Compound, Symmetry, System, Functional, Remark, Result
gas-phase reaction W(NtBu)2Et2 → W(NtBu)2Et + Et, -, -, a collision-limit estimate on r²SCAN-D4//PBE0-D3(BJ), not checked against measurements, log10 of an upper bound on the high-pressure rate constant in s⁻¹ (200 °C) -12.1; log10 of an upper bound on the high-pressure rate constant in s⁻¹ (300 °C) -6.4; log10 of an upper bound on the high-pressure rate constant in s⁻¹ (400 °C) -2.4
"a-SiO2 of ordinary density, built by bond switching, containing one interstitial Al atom", -, average of the lowest-energy sites of the cells, PBEsol on r²SCAN geometries, not checked against measurements; the glass is a bond-switching model, transition level above valence band (+3/+1) 1.40 eV; transition level above valence band (+1/0) 3.75 eV
amorphous InGaZnO4 of low density (5.53 g/cm³), -, "In atom (bonded to 6 O at 2.10 to 2.26 Å), defect-free, quenched sample 1", r²SCAN with semicore states, "such values missed their lab check, which had only other elements; a learned potential made the glass", quadrupole coupling C_Q of ¹¹⁵In 206 MHz
bilayer model 2 of a-HfO2 on top of a-SiO2, -, O atom (bonded to 2 Hf at 1.91 to 1.92 Å with an angle of 146°; 2.7 Å into the amorphous HfO2 from the interface) in a stack, r²SCAN ΔSCF on HSE06 geometries, atoms' shifts narrowly missed their lab check; one small model of the interface, core-level O 1s binding-energy shift (relative to the mean line inside the amorphous HfO2) -0.35 eV
clean Co(0001) surface, -, "surface Co atom (bonded to 9 Co, and to Cl and Mo of the adsorbate; 0.1 Å above the adsorbate-free surface's top heavy atom; one of 4 alike) beside intact adsorbed MoCl5, θ = 1.19 nm⁻²", PBEsol ΔSCF on r²SCAN+rVV10 geometries, "its lab check passed, but had no case like this; at best metastable, as a reacted form is lower; about the mean of a spin-split line", core-level Co 2p3/2 binding-energy shift (relative to the substrate's own line) -0.17 eV
"CH4 on an amorphous Si2N2O substrate functionalized with NH2 (1.7/nm²), OH (3.4/nm²) and NH (3.4/nm²)", -, "molecular adsorbate, areal density 0.85 nm⁻²", rev-vdW-DF2//r²SCAN+rVV10, "not checked against measurements; one small patch, and a learned potential made the glass; the surface is metastable, as it has a lower form", adsorption energy (negative if bound) -0.18 eV
wurtzite GaN, -, "tantalum atom occupying a gallium lattice site, charge +2, atom: Ga with 4 N at 1.92 to 2.03 Å, 3.3 Å from the defect", r²SCAN ΔSCF, "such values missed their lab check, which had only other elements", core-level Ga 2p binding-energy shift (relative to the perfect crystal) 0.94 eV; initial-state part of the Ga 2p shift (relative to the perfect crystal) 0.97 eV; final-state (screening) part of the Ga 2p shift (relative to the perfect crystal) -0.03 eV
pyridine adsorbed on amorphous HfO2 with 6.7 OH per nm², -, "molecular adsorbate, areal density 0.84 nm⁻²", RPA+rSE@PBEsol//r²SCAN+rVV10, "not checked against measurements; one small patch, and a learned potential made the glass", adsorption energy (negative if bound) -1.40 eV
Nb, "Im-3m, No. 229", "bound vacancy–nitrogen pair, N adjacent to 6 Nb, relative to the vacancy-free host and N2 gas", r²SCAN+rVV10 on rescaled r²SCAN geometries, not checked against measurements, solution energy (without zero-point energy) -0.33 eV; solution energy (with zero-point energy from r2SCAN) -0.31 eV
the reaction SiCl3F* → SiCl2F* + Cl* on Si-terminated tetragonal MoSi2(112), -, -, RPBE//rev-vdW-DF2, "the reactant is unbound in this method, so this means little", activation barrier from the adsorbed reactant 0.77 eV
non-crystalline In–Ga–Zn oxide with [In]:[Ga]:[Zn] = 1:3:2, -, "O atom (bonded to 2 In and 1 Ga; 3.83 Å from the defect) at an O vacancy holding one H (charge +1; as H on metal; the missing O was bonded to 1 In, 1 Ga and 1 Zn; nearest metals Zn at 1.8 Å, In at 2.2 Å, Ga at 2.7 Å, Zn at 3.3 Å and Zn at 3.7 Å)", HSE06 on r²SCAN geometries, such values missed their lab check; a learned potential made the glass, quadrupole coupling C_Q of ¹⁷O 4.00 MHz
electron-induced heterolytic cleavage InCl2(NSi2H6) → InCl(NSi2H6)⁺ + Cl⁻ in the gas phase, -, -, CCSD(T)//ωB97X-D3(BJ), not checked against measurements, thermochemical threshold energy at 0 K 7.67 eV